Computed values

| Compound | Functional | Result |
|---|---|---|
| P diffusion hop via O-Ge-O, with Ge on the Si⁴⁺ site, in SiO2/Si(001) interface model A (around site 31, ∠Si-O-Si = 161° and 148°) | PET-MAD (a learned potential) | E_final − E_initial for the jump -0.560 eV; hopping barrier 0.879 eV |
| As_Ge in the amorphous layer of the a-Ti0.50(Si,Ge)0.50/Si0.5Ge0.5 contact (sample 11, site 3, neighbors: 1 Ti + 3 Ge) | r2SCAN (VASP, relaxed) | energy change on segregation from the bulk -1.24 eV; ΔΦBn -0.0276 eV; volume change on adding the dopant 4.18 Å³ |
| gallium impurity occupying silicon site 4 in plane 4, surrounded by 4 Si, at an amorphous Ti0.50Si0.50 contact on silicon (sample 14) | r2SCAN (VASP, relaxed) | energy change on segregation from the bulk -0.693 eV; ΔΦBn 0.541 eV; volume change on adding the dopant 1.97 Å³ |
| boron impurity occupying silicon site 1 in plane 4, surrounded by 4 Si, at an amorphous Ti0.50Si0.50 contact on silicon (sample 6) | a tunnelling model on r2SCAN (VASP, relaxed, k points: 4) | decimal logarithm of the specific contact resistivity in ohm cm² -9.31 |
| Σ = 5 (210) boundary in iridium containing carbon in interstitial void 1 | PET-MAD (a learned potential) | GB segregation energy E_seg per defect -0.751 eV; EGB 0.671 J m⁻²; excess free volume 0.549 Å |
| O on Pt(111) under +5% strain | PET-MAD (a learned potential) | energy of adsorption of oxygen at 1/4 ML surface coverage -2.49 eV; ΔE_ads(O, 1/4 → 1/2 ML) -1.92 eV; adsorption energy of oxygen on increasing the coverage from 1/2 to 1 ML -1.02 eV; out-of-plane O vibration frequency at 1/4 monolayer 377 cm⁻¹ |
| substitutional Sb on Si site 2 (3 Ti and 2 Si neighbors) in the film of the amorphous Ti0.33Si0.67/Si contact (sample 3) | r2SCAN (VASP, relaxed, spin orbit: False) | energy change on segregation from the bulk -1.40 eV; ΔΦBn -0.123 eV; volume change on adding the dopant 5.36 Å³ |
| Σ3(112) grain boundary in W with S at interstitial site 1 and substitutional O at the loose site, in a 2-fold supercell | PET-MAD (a learned potential) | GB segregation energy E_seg per defect -1.60 eV; excess free volume 1.08 Å |